DFT results

Crystal  System  Functional  Remark  Shortest edge length of the pseudo-cubic unit cell [Å]  Intermediate pseudocubic lattice parameter [Å]  Longest cell edge in the pseudocubic setting [Å]
P42/nmc-phase HfO$_2$ with 6.25% Al cation substitution, charge-compensated by vacancies on 1.56% of O sites, plus uncompensated vacancies on another 3.12% of O sites  relaxed lattice parameters and positions (zero stress), one Hf$_{30}$Al$_2$O$_{61}$ SQS, no configurational averaging  PBEsol  not checked against measurements; the tetragonal cell is distorted, and is tetragonal only on average  5.035  5.040  5.138
P42/nmc ZrO$_2$ containing 1.56% uncompensated V_O per O site  Zr$_{32}$O$_{63}$ supercell in its lowest-energy orientation, clamped to the -2% biaxially strained (001) plane of the polar phase  LDA  not checked against measurements  4.916  5.062  5.108
antipolar orthorhombic ZrO$_2$ (space group Pbca) with an anion-site N fraction of 6.25% and a compensating O-site vacancy fraction of 3.12%  Zr$_{32}$O$_{58}$N$_4$ cell at its equilibrium lattice parameters  r2SCAN  not checked against measurements  5.071  5.122  5.243
non-polar orthorhombic (Pbcn) HfO2  clamped to the polar phase's (001) plane at +2% biaxial strain, in its own lowest orientation  r2SCAN  not checked against measurements  5.130  5.352  5.544
Ti-doped m-Hf$_{0.5}$Zr$_{0.5}$O$_2$ (P21/c), 12.5 cat% Ti  polar-phase (111) in-plane lattice, ε$_∥$ = 0%, this phase in its lowest-energy epitaxial orientation, single quasirandom Hf$_{14}$Zr$_{14}$Ti$_4$O$_{64}$ supercell  PBEsol  not checked against measurements; the monoclinic phase is strongly distorted  5.037  5.134  5.371
antipolar orthorhombic (Pbca) ZrO2 with Ti on 12.5% of the cation sites  stress-free, one quasi-random Zr28Ti4O64 cell  LDA  not checked against measurements  4.943  4.997  5.174
antipolar orthorhombic Hf$_{0.5}$Zr$_{0.5}$O$_2$ (Pbca) with 6.25 cat.% Gd, 6.25 cat.% Ga and charge-compensating oxygen vacancies (3.12% of O sites)  relaxed lattice parameters and positions (zero stress), one Hf$_{14}$Zr$_{14}$Gd$_2$Ga$_2$O$_{62}$ SQS, no configurational averaging  LDA  not checked against measurements  4.990  5.047  5.188
tetragonal P42/nmc ZrO$_2$ with Dy substituting 18.8% of the cation sites and charge-compensating vacancies on 4.69% of the O sites  relaxed lattice parameters and positions (zero stress), one Zr$_{26}$Dy$_6$O$_{61}$ SQS, no configurational averaging  r2SCAN  not checked against measurements; the tetragonal cell has distorted in this method; nearer to cubic than to tetragonal  5.162  5.166  5.169
Sn-doped m-HfO$_2$ (P21/c), 6.25 cat% Sn  polar-phase (001) in-plane lattice, ε$_∥$ = -2%, this phase in its lowest-energy epitaxial orientation, single quasirandom Hf$_{30}$Sn$_2$O$_{64}$ supercell  r2SCAN+rVV10  not checked against measurements  4.915  5.130  5.334
HfO$_2$ with the monoclinic P21/c structure, Ba acceptors on 3.12% of the cation sublattice, O-site vacancies (1.56%) providing charge compensation  polar-phase (001) in-plane lattice, ε$_∥$ = -3%, this phase in its lowest-energy epitaxial orientation, single quasirandom Hf$_{31}$BaO$_{63}$ supercell  r2SCAN  not checked against measurements  4.882  5.111  5.413
t-phase (P42/nmc) HfO$_2$ with Y and Gd dopants on 6.25% and 6.25% of the cation sites and compensating vacancies on 3.12% of the O sublattice  relaxed lattice parameters and positions (zero stress), one Hf$_{28}$Y$_2$Gd$_2$O$_{62}$ SQS, no configurational averaging  HSE06  not checked against measurements; the tetragonal cell is distorted, and is tetragonal only on average  5.123  5.124  5.138
tetragonal (P42/nmc) ZrO2 with Te on 6.25% of the cation sites  stress-free, one quasi-random Zr30Te2O64 cell  r2SCAN  not checked against measurements  5.117  5.120  5.260
Hf$_{0.5}$Zr$_{0.5}$O$_2$ with the monoclinic P21/c structure, Ca acceptors on 6.25% of the cation sublattice, O-site vacancies (3.12%) providing charge compensation  relaxed lattice parameters and positions (zero stress), one Hf$_{15}$Zr$_{15}$Ca$_2$O$_{62}$ SQS, no configurational averaging  r2SCAN+rVV10  not checked against measurements  5.128  5.217  5.298
ZrO$_2$, tetragonal, S.G. P42/nmc, 25% of cation sites occupied by Ge  relaxed lattice parameters and positions (zero stress), one Zr$_{24}$Ge$_8$O$_{64}$ SQS, no configurational averaging  LDA  not checked against measurements; the tetragonal cell is distorted, and is tetragonal only on average  4.962  5.000  5.175
ZrO$_2$ (Pca2₁)  in-plane lattice fixed to the polar phase's (111) plane at -2% biaxial strain, most stable orientation of this phase  r2SCAN+rVV10  not checked against measurements  5.032  5.045  5.223
ZrO$_2$ + 18.8 at.% Fe (cation basis), orthorhombic Pbca, antipolar, with 4.69% of O sites empty to balance the dopant charge  relaxed lattice parameters and positions (zero stress), one Zr$_{26}$Fe$_6$O$_{61}$ SQS, no configurational averaging  LDA  not checked against measurements  4.965  5.016  5.163
ZrO$_2$ with the monoclinic P21/c structure, N incorporated on 3.12% of anion sites, O-site vacancies (1.56%) providing charge compensation  Zr$_{32}$O$_{61}$N$_2$ supercell in its lowest-energy orientation, clamped to the -2% biaxially strained (111) plane of the polar phase  r2SCAN  not checked against measurements; the monoclinic phase is strongly distorted  5.086  5.179  5.372
antipolar Pbca phase of HfO$_2$ with Lu and Nb substituted on 3.12% and 3.12% of the cation sites, respectively  relaxed lattice parameters and positions (zero stress), one Hf$_{30}$LuNbO$_{64}$ SQS, no configurational averaging  PBEsol  not checked against measurements  4.992  5.048  5.219
Ge-doped m-Hf$_{0.5}$Zr$_{0.5}$O$_2$ (P21/c), 25 cat% Ge  relaxed lattice parameters and positions (zero stress), one Hf$_{12}$Zr$_{12}$Ge$_8$O$_{64}$ SQS, no configurational averaging  r2SCAN+rVV10  not checked against measurements; the monoclinic phase is strongly distorted  4.998  5.017  5.362
tetragonal P42/nmc ZrO$_2$ with Ga substituting 6.25% of the cation sites and charge-compensating vacancies on 1.56% of the O sites  polar-phase (001) in-plane lattice, ε$_∥$ = -3%, this phase in its lowest-energy epitaxial orientation, single quasirandom Zr$_{30}$Ga$_2$O$_{63}$ supercell  PBEsol  not checked against measurements  4.890  5.090  5.222
monoclinic (P21/c) ZrO2 with Ta on 12.5% of the cation sites and compensating vacancies on 3.12% of the cation sites  stress-free, one quasi-random Zr27Ta4O64 cell  HSE06  not checked against measurements  5.132  5.183  5.300
antipolar orthorhombic (Pbca) HfO2 with Si on 12.5% of the cation sites, with the dopants filling adjacent cation planes in turn, normal to the polar phase's c axis  Hf$_{28}$Si$_4$O$_{64}$ cell at its equilibrium lattice parameters  r2SCAN+rVV10  not checked against measurements  4.989  5.004  5.189
Sc-Nb co-doped m-HfO$_2$ (P21/c), 6.25 cat% Sc and 6.25 cat% Nb  relaxed lattice parameters and positions (zero stress), one Hf$_{28}$Sc$_2$Nb$_2$O$_{64}$ SQS, no configurational averaging  r2SCAN+rVV10  not checked against measurements  5.078  5.174  5.250
non-polar Pbcn phase of HfO$_2$ with 6.25% of the cations replaced by Mn and 3.12% of the O sites vacant for charge compensation  relaxed lattice parameters and positions (zero stress), one Hf$_{30}$Mn$_2$O$_{62}$ SQS, no configurational averaging  r2SCAN  not checked against measurements  4.912  5.231  5.722